Task: estimate the DFT-r2SCAN result for marcasite-type CuSe2(001) surface (9.5 Å film) (remark: doubtful: it includes the strain energy of another functional's geometry).
Answer: surface formation energy 0.43 J/m2

Q: What does DFT-r2SCAN give for CaCd3(111) surface (space group Pm-3m, No. 221) (7.9 Å film) (remark: doubtful: it includes the strain energy of another functional's geometry)?
A: The surface formation energy is 0.55 J/m2.

Task: estimate the DFT-r2SCAN result for the (11-20) surface of In4AlPAs4 (space group R3m) (4.3 Å film) (remark: doubtful: it includes the strain energy of another functional's geometry).
Answer: surface formation energy 0.51 J/m2

Q: What does MACE-MPA-0 (machine-learned potential) give for the (001) surface of HfSnO4 (space group P2/c) (5.3 Å film)?
A: The surface formation energy is 1.19 J/m2.

Task: estimate the DFT-PBE result for CrSi2(110) surface (space group I4/mmm, No. 139) (8.7 Å film) (remark: doubtful).
Answer: surface formation energy 1.99 J/m2

Task: estimate the DFT-PBEsol result for MnP2Ru(100) surface (space group Pmn21, No. 31) (8.9 Å film) (remark: doubtful).
Answer: surface formation energy 2.09 J/m2

Task: estimate the DFT-PBE result for As2GaIn2Sb(11-20) surface (space group P3m1, No. 156) (4.3 Å film) (remark: doubtful: it includes the strain energy of another functional's geometry).
Answer: surface formation energy 0.27 J/m2

Task: estimate the DFT (LDA) result for BO4Sb(100) surface (space group I-4, No. 82) (9.6 Å film) (remark: doubtful: it includes the strain energy of another functional's geometry).
Answer: surface formation energy 1.34 J/m2

Q: What does LAK give for the (110) surface of NbP (space group I41md) (10.6 Å film) (remark: doubtful: it includes the strain energy of another functional's geometry)?
A: The surface formation energy is 1.97 J/m2.

Task: estimate the SevenNet-l3i5 (machine-learned potential) result for TeZn(110) surface (space group F-43m, No. 216) (6.4 Å film).
Answer: surface formation energy 0.24 J/m2
Experiment gives it a surface energy of 0.56 J/m² ((110) face, fracture energy, fracture experiments).

Q: What does PET-OMat-S (machine-learned potential) give for InNi2Sb(010) surface (space group Pmn21, No. 31) (12.2 Å film)?
A: The surface formation energy is 1.00 J/m2.

Q: What does DFT-r2SCAN give for N3NbTi2(001) surface (space group Immm, No. 71) (13.6 Å film) (remark: doubtful: it includes the strain energy of another functional's geometry)?
A: The surface formation energy is 2.78 J/m2.